Q: What does RPBE-D3//r2SCAN+rVV10 give for AlMe2(OiPr) adsorbed on β-Si3N4(0001) with 6.0 F and 6.0 NH per nm² (coverage 0.67 per nm², reacted: split into AlC4H10OF (with F from the surface, on F) and CH3 (on Si), 1 Al-C bond opened) (remark: not checked against measurements; counts from the monomer, though the vapour can be largely dimers; other products may be lower)?
A: The reactive adsorption energy from the gas (negative if exothermic) is -1.19 eV.

Task: estimate the r2SCAN with HSE06 band edges + a hydrogenic model with r2SCAN's band mass result for a Si interstitial defect in ZnInGaO₄ (space group R3m) (remark: a lower state may be missing; the host's gap may be too narrow).
Answer: transition level ε(+2/+1) measured from the VBM 2.92 eV, transition level ε(+2/+1) measured down from the CBM 0.11 eV, transition level ε(+1/0) measured from the VBM 3.00 eV and transition level ε(+1/0) measured down from the CBM 0.03 eV